Simulation summary

| Formula | Symmetry | Theory | Remark | Result |
|---|---|---|---|---|
| KNa2POS3 | Cm, No. 8 | DFT-r2SCAN | - | V/N 22.0 Å^3/atom |
| LaAgMgGa4 | P4/mmm, No. 123 | DFT-r2SCAN | without LO-TO splitting | ω_max(Γ) 229 cm⁻¹ |